DFT results

compound  system  method  remark  vertical separation between the closest atomic planes of neighboring layers [Å]
SnSSe (Se-Sn-S upward) on HfSe2, AbC AcB stacked heterobilayer  sites labeled bottom to top, uppercase for anions and lowercase for cations, strained to the same lattice parameter  rev-vdW-DF2  not checked against measurements; sensitive to the choice of valence shells  3.040